a self-standing CeO2(111) film of 6 cationic layers derived from the bulk Fm-3m fluorite structure (p(1×2), clean surfaces, 2 substitutional Gd at Ce sites with 1 O vacancy per 102 Å² cell, dopants in the surface cation layer) was studied in one-shot HSE06 on r²SCAN+rVV10 orbitals and geometries (remark: not checked against measurements), where its solution energy (taking up bixbyite Gd2O3 and giving off fluorite CeO2) equals 0.172 eV per Gd.
Within r²SCAN on r²SCAN+rVV10 geometries, a free-standing (111) film of 6 cation layers cut from polar orthorhombic (Pca21) ZrO2 (polar axis c, with 1 × (OH⁻ added on the positive face and H⁺ added on the negative face), doped with 2 Gd for Zr and 1 O vacancy per 46 Å² cell, dopants in the middle layers) (remark: not checked against measurements; the doped film is only metastable) is found to have a dissolution energy of bixbyite Gd2O3 with displaced host cations forming monoclinic ZrO2 of 0.171 eV per Gd.